Computed values

[DFT (PBEsol)] Cd3ZnNb4O14(101) surface in C2, monoclinic (remark: may be polar): specific surface energy = 0.99 J/m2
[r2SCAN meta-GGA] Sr2PbSnTe4(01-15) surface in R-3m, rhombohedral: specific surface energy = 0.30 J/m2
[DFT (PBEsol)] Ta24Os5Ir3(111) surface in Im-3, cubic: specific surface energy = 3.21 J/m2
[r2SCAN meta-GGA] GdNi4Al(131) surface in Cmmm, orthorhombic: specific surface energy = 1.92 J/m2
[r2SCAN+rVV10] NaSr2BiTe(110) surface in P4/nmm, tetragonal: specific surface energy = 0.48 J/m2
[r2SCAN meta-GGA] MgGeV2O8(100) surface in C2/m, monoclinic: specific surface energy = 0.49 J/m2
[r2SCAN meta-GGA] ZrWMo(301) surface in Imma, orthorhombic: specific surface energy = 3.10 J/m2
[r2SCAN meta-GGA] GaTiO3F(110) surface in P4/m, tetragonal: specific surface energy = 0.45 J/m2
[r2SCAN meta-GGA] TbNiIrAs2(103) surface in P4/nmm, tetragonal, non-spin-polarized: specific surface energy = 1.04 J/m2
[r2SCAN meta-GGA] Sr7Sn23Sb2O32 in P1, (100) surface (remark: may be polar): specific surface energy = 0.59 J/m2
[r2SCAN+rVV10] FeB-type ThSi(102) surface: specific surface energy = 1.48 J/m2
[r2SCAN+rVV10] AcBr3(11-20) surface in P63/m, hexagonal: specific surface energy = 0.29 J/m2
[r2SCAN meta-GGA] Ru2AlSi(102) surface in P4/mmm, tetragonal: specific surface energy = 2.27 J/m2
[r2SCAN meta-GGA] Ti2WO(001) surface in P4/nmm, tetragonal: specific surface energy = 2.21 J/m2
[r2SCAN+rVV10] Al5As3S3(001) surface in P21, monoclinic: specific surface energy = 0.68 J/m2
[r2SCAN meta-GGA] TiFeCoAl(211) surface in F-43m, cubic, non-spin-polarized (remark: may be polar): specific surface energy = 3.38 J/m2
[r2SCAN meta-GGA] (NH4)3KSn4F12(10-11) surface in R3, rhombohedral: specific surface energy = 0.17 J/m2
[r2SCAN meta-GGA] Cs2Sc5Th3As4Te6(0001) surface in R-3m, rhombohedral: specific surface energy = 0.37 J/m2
[r2SCAN+rVV10] KAgMgSnO4(11-1) surface in P21/c, monoclinic: specific surface energy = 1.03 J/m2
[r2SCAN meta-GGA] Zr2Ge(112) surface in I4/mcm, tetragonal: specific surface energy = 1.96 J/m2
[r2SCAN meta-GGA] La2AlRhO6(11-2) surface in P21/c, monoclinic: specific surface energy = 1.48 J/m2
[DFT (PBEsol)] Ta4CN3(20-21) surface in P63/mmc, hexagonal: specific surface energy = 2.97 J/m2
[r2SCAN meta-GGA] TiNbMo(110) surface in I4mm, tetragonal: specific surface energy = 2.20 J/m2
[r2SCAN+rVV10] Al7Te10(10-10) surface in R32, rhombohedral: specific surface energy = 0.37 J/m2